Calculated properties

Calculations on gaseous MoH3Cl with ωB97M-V//ωB97X-D3(BJ) yield a ground-state spin degeneracy 2S+1 of 3.
With ωB97M-V//ωB97X-D3(BJ), we obtain for gaseous RuOCl2(CO)2 (remark: spin-contaminated; a ground state's spin is unsure) a ground-state spin degeneracy 2S+1 of 1.
With ωB97M-V//ωB97X-D3(BJ), we obtain for gaseous Cu(acac)(py)⁺ (cation of: (acetylacetonato)(pyridine)copper) a spin degeneracy of the electronic ground state of 2.
Calculations on gaseous PdCp2⁻ (rearranged, anion of: bis(cyclopentadienyl)palladium) with ωB97M-V//ωB97X-D3(BJ) yield a spin degeneracy of the electronic ground state of 2.
Calculations on gaseous Ta(CH3O)4(HCHO) with ωB97M-V//ωB97X-D3(BJ) yield a ground-state spin degeneracy 2S+1 of 2.
With ωB97M-V//ωB97X-D3(BJ), we obtain for gaseous VEt4⁻ (anion of: tetraethylvanadium) a spin degeneracy of the electronic ground state of 3.
Calculations on gaseous Ti(CH2)Cl3 with ωB97M-V//ωB97X-D3(BJ) yield a ground-state spin degeneracy 2S+1 of 2.
With ωB97M-V//ωB97X-D3(BJ), we obtain for gaseous Fe(OAc)3 (name: tris(acetato)iron) a spin degeneracy of the electronic ground state of 6.
Calculations on gaseous Cu(nacnac)(OH2)⁺ (cation of: aqua(N,N'-dimethyl-2,4-pentanediiminato)copper) with ωB97M-V//ωB97X-D3(BJ) (remark: a structure keeps a stray imaginary mode) yield a spin degeneracy of the electronic ground state of 2.
Calculations on gaseous Ni(CH3C(O)O)Cl with ωB97M-V//ωB97X-D3(BJ) yield a ground-state spin degeneracy 2S+1 of 3.
With ωB97M-V//ωB97X-D3(BJ), we obtain for gaseous Co(SiH3)(CO)3⁺ (rearranged, cation of: tricarbonyl(silyl)cobalt) a spin degeneracy of the electronic ground state of 2.